First-principles data

When tetragonal Zr2TaGe2 (zirconium tantalum germanide) (P4/mbm, no. 127) is calculated with the Boltzmann equation for a metal (on r²SCAN's electron-phonon coupling, with PBEsol's spin-orbit correction), the mean free path of electrons at 300 K in r2SCAN, with any correction for spin-orbit coupling is 10.4 nm, the phonon-limited resistivity at 300 K is 20.98 μΩ cm, the resistivity at 300 K of a square wire 8 nm wide in r2SCAN, with any correction for spin-orbit coupling is 46.0 μΩ cm, the Drude lifetime of the electrons at 300 K in r2SCAN, with any correction for spin-orbit coupling is 20.2 fs, the ratio of the highest to the lowest resistivity by direction in r2SCAN, with any correction for spin-orbit coupling is 1.28 and the phonon-limited resistivity at 300 K along the best direction in r2SCAN, with any correction for spin-orbit coupling is 19.44 μΩ cm.
We ran the Boltzmann equation for a metal (on r²SCAN's electron-phonon coupling, with PBEsol's spin-orbit correction) on orthorhombic Ni5SnAs2 (nickel tin arsenide) (Immm, no. 71) and found that its mean free path of electrons at 300 K in r2SCAN, with any correction for spin-orbit coupling is 5.0 nm, its phonon-limited resistivity at 300 K in r2SCAN, with any correction for spin-orbit coupling is 29.91 μΩ cm, its resistivity at 300 K of a square wire 8 nm wide in r2SCAN, with any correction for spin-orbit coupling is 29.9 μΩ cm, its Drude lifetime of the electrons at 300 K is 9.87 fs, its ratio of the highest to the lowest resistivity by direction in r2SCAN, with any correction for spin-orbit coupling is 2.00 and its phonon-limited resistivity at 300 K along the best direction in r2SCAN, with any correction for spin-orbit coupling is 20.47 μΩ cm.
When β-Ga is calculated with phonons alone in r²SCAN, at 300 K (remark: relaxed again into space group Cmcm), the mean free path of electrons at 300 K in r2SCAN, with any correction for spin-orbit coupling is 8.0 nm and the phonon-limited resistivity at 300 K in r2SCAN, with any correction for spin-orbit coupling is 9.76 μΩ cm.
We ran phonons alone in r²SCAN, at 300 K on tetragonal Li4CuGa3 intermetallic (P-4m2, no. 115) and found that its mean free path of electrons at 300 K in r2SCAN, with any correction for spin-orbit coupling is 14.8 nm and its phonon-limited resistivity at 300 K is 8.96 μΩ cm.
We ran the Boltzmann equation for a metal (on r²SCAN's electron-phonon coupling, with PBEsol's spin-orbit correction) on rhombohedral Al2Hf5N3 (aluminum hafnium nitride) (R-3m, no. 166) and found that its mean free path of electrons at 300 K in r2SCAN, with any correction for spin-orbit coupling is 5.5 nm, its phonon-limited resistivity at 300 K in r2SCAN, with any correction for spin-orbit coupling is 41.04 μΩ cm, its resistivity at 300 K of a square wire 8 nm wide in r2SCAN, with any correction for spin-orbit coupling is 53.9 μΩ cm, its Drude lifetime of the electrons at 300 K in r2SCAN, with any correction for spin-orbit coupling is 11.6 fs, its ratio of the highest to the lowest resistivity by direction in r2SCAN, with any correction for spin-orbit coupling is 1.59 and its phonon-limited resistivity at 300 K along the best direction in r2SCAN, with any correction for spin-orbit coupling is 35.97 μΩ cm.
When monoclinic Ba5YO6 (barium yttrium oxide) (C2/m, no. 12) is calculated with phonons alone in r²SCAN, at 300 K, the mean free path of electrons at 300 K in r2SCAN, with any correction for spin-orbit coupling is 7.5 nm and the phonon-limited resistivity at 300 K in r2SCAN, with any correction for spin-orbit coupling is 57.92 μΩ cm.
We ran the Boltzmann equation for a metal (on r²SCAN's electron-phonon coupling, with PBEsol's spin-orbit correction) on rhombohedral Y2SiTe (R-3m, no. 166) and found that its mean free path of electrons at 300 K in r2SCAN, with any correction for spin-orbit coupling is 25.2 nm, its phonon-limited resistivity at 300 K in r2SCAN, with any correction for spin-orbit coupling is 33.78 μΩ cm, its Drude lifetime of the electrons at 300 K is 46.1 fs, its ratio of the highest to the lowest resistivity by direction in r2SCAN, with any correction for spin-orbit coupling is 1.23 and its phonon-limited resistivity at 300 K along the best direction in r2SCAN, with any correction for spin-orbit coupling is 31.70 μΩ cm.
We ran the Boltzmann equation for a metal (on r²SCAN's electron-phonon coupling, with PBEsol's spin-orbit correction) on tetragonal Ni5Cu2Sb (nickel copper antimonide) (I4/mmm, no. 139) and found that its mean free path of electrons at 300 K in r2SCAN, with any correction for spin-orbit coupling is 10.3 nm, its phonon-limited resistivity at 300 K is 12.05 μΩ cm, its resistivity at 300 K of a square wire 8 nm wide in r2SCAN, with any correction for spin-orbit coupling is 23.4 μΩ cm, its Drude lifetime of the electrons at 300 K in r2SCAN, with any correction for spin-orbit coupling is 26.4 fs, its ratio of the highest to the lowest resistivity by direction in r2SCAN, with any correction for spin-orbit coupling is 1.21 and its phonon-limited resistivity at 300 K along the best direction in r2SCAN, with any correction for spin-orbit coupling is 10.68 μΩ cm.